Within BEEF-vdW on rescaled rev-vdW-DF2 geometries, Rh_Cu in CuAl2(001) (θ phase, Al-terminated, site depth 3.5 Å) (remark: the same calculation in rev-vdW-DF2 missed its lab check on pure metals) is found to have a Rh_Cu defect formation energy with chemical potentials from solid Rh and solid Cu of -1.73 eV.

Within rev-vdW-DF2, Ti-substituted ScSi(010) (Sc-terminated, one Sc → Ti, site depth 4.8 Å) (axes c < a < b) (remark: this method missed its lab check on pure metals) is found to have a Ti_Sc defect formation energy with chemical potentials from solid Ti and solid Sc of 0.45 eV.

substitutional As at the Mo site 1.2 Å below the Si-terminated (10-11) surface of hexagonal MoSi2 (off-site relaxation of As) was studied in rev-vdW-DF2 (remark: this method missed its lab check on pure metals; a host atom moved far off its site; metastable, as the impurity lies lower away from the site), where its formation energy of substitutional As at the Mo site relative to AsH3(g) − 3/2 H2(g) and Mo(s) equals 0.73 eV and its segregation energy ΔE_seg referenced to a like site 4.6 Å beneath the surface (negative values favour this site) equals -3.10 eV.

Within RPBE on rescaled rev-vdW-DF2 geometries, substitutional Zn at the Si site 2.1 Å below the Ru/Si-terminated CsCl-type RuSi(110) surface (remark: the same calculation in rev-vdW-DF2 missed its lab check on pure metals) is found to have a Zn_Si defect formation energy with chemical potentials from solid Zn and solid Si of 1.07 eV and a segregation energy ΔE_seg referenced to a like site 4.2 Å beneath the surface (negative values favour this site) of 0.27 eV.

Sb-substituted ZrSi2(021) (Si-terminated, one Si → Sb, site depth 5.6 Å) (axes c < a < b) was studied in rev-vdW-DF2 (remark: this method missed its lab check on pure metals), where its formation energy of substitutional Sb at the Si site relative to SbH3(g) − 3/2 H2(g) and Si(s) equals -0.22 eV.

Ga-substituted IrSi(011) (Si-terminated, one Si → Ga, site depth 4.5 Å) (unit cell with b < a < c) was studied in RPBE on rescaled rev-vdW-DF2 geometries (remark: the same calculation in rev-vdW-DF2 missed its lab check on pure metals), where its formation energy of substitutional Ga at the Si site relative to GaH3(g) − 3/2 H2(g) and Si(s) equals -0.22 eV.

Pt in place of one Cu atom 3.7 Å below the Cu(110) surface was studied in BEEF-vdW on rescaled rev-vdW-DF2 geometries (remark: the same calculation in rev-vdW-DF2 missed its lab check on pure metals), where its Pt_Cu defect formation energy with chemical potentials from solid Pt and solid Cu equals -0.60 eV.

Within RPBE on rescaled rev-vdW-DF2 geometries, Ti in place of one Al atom 2.4 Å below the Al(111) surface (remark: the same calculation in rev-vdW-DF2 missed its lab check on pure metals) is found to have a Ti_Al defect formation energy with chemical potentials from solid Ti and solid Al of -0.95 eV and a segregation energy ΔE_seg referenced to a like site 4.7 Å beneath the surface (negative values favour this site) of 0.25 eV.